Simulation summary

We ran r²SCAN+rVV10 on ScZnSi (P-6m2) and found that its E_form is -0.6 eV per atom.
We ran PBEsol on KOCN (Amm2) and found that its E_form is -1.0 eV per atom.
When Sr3PbS4 (I4/mmm) is calculated with r2SCAN, the E_form is -2.0 eV per atom.
We ran r²SCAN+rVV10 on LiRh (Pnma) and found that its E_form is 0.0 eV per atom.
We ran HSE06 on Ba2PtO (I4/mcm) and found that its E_form is -1.6 eV per atom.
We ran PBEsol on SrMgPd (P4/nmm) and found that its E_form is -0.5 eV per atom.
We ran r2SCAN on BrCl (Aem2) and found that its E_form is -0.1 eV per atom.
When Ta3Te2 (Cmme) is calculated with r²SCAN+rVV10, the E_form is -0.2 eV per atom.
We ran r2SCAN on Pt2AlP (Pmn21) and found that its E_form is -0.7 eV per atom.
We ran r²SCAN+rVV10 on K5Pd2As2 (Cmcm) and found that its E_form is -0.4 eV per atom.
When TaMoSe4 (P-6m2) is calculated with optB86b-vdW, the E_form is -0.7 eV per atom.
When BaHg2Tl6 (P-31m) is calculated with r2SCAN, the E_form is -0.2 eV per atom.